* Sr2CuZnO4 (No. 123): DFT (r2SCAN) mean atomic volume 15.8 Å³/atom
* Cs2AgAuTe2 (No. 187), +0.5% uniaxial strain along [0001]: DFT (r2SCAN) mean atomic volume 37.5 Å³/atom
* Mo2Ru2CN (No. 44): DFT-PBEsol mean atomic volume 11.6 Å³/atom
* CuGaSn (No. 69): hybrid DFT (HSE06) mean atomic volume 18.4 Å³/atom